Calculated properties

HSE06+D3 run on Hg3(AsO4)I [P2_1] finished: magnetic moment = 0.00 μB/atom
DFT (r2SCAN) run on lanthanum nickel silicide LaNi4Si12 [Im-3], ISPIN = 1 finished: density = 4.50 g/cm³, cohesive energy = 4.82 eV/atom, states at Fermi level = 0.404 per eV per atom
DFT (r2SCAN) run on Ruddlesden-Popper Sr3Cr2O7 [I4/mmm] finished: volume = 12.1 Å³/atom
DFT (r2SCAN) run on Th-Co-Ga compound ThCoGa4 [Cmcm] finished: formation energy = -0.46 eV/atom